Simulation summary

dissociative ionization of gaseous SrH by electron impact to give Sr + H⁺ + 2 e⁻ / CCSD(T)//ωB97X-D3(BJ) (remark: not checked against measurements) / 0 K thermochemical threshold energy: 15.23 eV
gas-phase dissociative ionization e⁻ + FeCpH → FeCp⁺ + H + 2 e⁻ / CCSD(T)//ωB97X-D3(BJ) (remark: not checked against measurements) / 0 K thermochemical threshold energy: 9.85 eV
the gas-phase dissociative ionization e⁻ + SiBr3I → SiBr2I + Br⁺ + 2 e⁻ / r²SCAN-D4//ωB97X-D3(BJ) (remark: not checked against measurements) / 0 K thermochemical threshold energy: 15.40 eV
O⁺ fragment ion production via e⁻ + AsO2Cl → AsOCl + O⁺ + 2e⁻ in the gas phase / CCSD(T)//ωB97X-D3(BJ) (remark: not checked against measurements) / 0 K thermochemical threshold energy: 16.40 eV